MgTiBr6 in R-3 | HISS | elastic tensor component C13 16.73 GPa | elastic tensor component C33 60.79 GPa | elastic tensor component C44 21.18 GPa | isotropic Poisson ratio (VRH) 0.198 | longitudinal acoustic velocity (polycrystalline average) 3.389 km/s | polycrystalline transverse sound velocity 2.080 km/s